DFT results

When the band of the antisymmetric C-H stretch of CH3 bonded to N (the lower in wavenumber of 2 such; one mode per cell) at the reacting site after the step O-H* + SiMe3(NMe2) → O-SiMe2(NMe2)* + CH4 on amorphous SiO2 with 4.1 OH per nm² (1.5 nm² cell) is calculated with PBEsol (remark: not checked against measurements; one small patch, and a learned potential made the glass; the product may have lower forms), the surface-normal component of the infrared intensity per cell is 2.4 km/mol.
We ran PBEsol on the band of the scissor of SiH2 bonded to two Si (one mode per cell) at the reacting site after the step Si2H6(g) → Si2H5* + H* (at an adatom and the nearest rest atom (bare Si and bare Si)) on clean Si(111)-2×2 with adatoms (1.5 nm² per periodic cell) (remark: not checked against measurements; the product may have lower forms; rough, from few k-points) and found that its total in-plane IR intensity per cell (both components added) is 7.8 km/mol.